DFT results

crystal	space group	case	theory	remark	electron effective mass m* [m_0]
Ag2SiS3	Cc, monoclinic	-	GGA-PBEsol	-	0.19
thortveitite-type Zn2V2O7	-	+5.4% shear strain between [010] and [100]	GLLB-SC	doubtful: the cells may differ in a second way, such as a distortion that only some of them made, so their differences needn't come from the stated change	2.34
YMgAsO	P4/nmm, tetragonal	-	GGA-PBEsol	doubtful	0.32
C2H6Zn	P2_1/c, monoclinic	on the lattice of C2H6Hg	rVV10	-	0.63
tetragonal CHN	-	at 4 GPa	r²SCAN+D3(BJ)	-	1.10
Sn2H2Cl4	P2_1/c, monoclinic	-	LDA	doubtful: it relaxed to a cell whose proportions differ from the given one's by over 8%	1.55
C9H5N	P-1	at 2 GPa	HLE16	doubtful	4.66
GeBi2Sb2S7	P-3m1	-	TASK	-	0.28